cubic Cu6ZrWS8 [F-43m] | r2SCAN+rVV10 | computed Eg 1.5 eV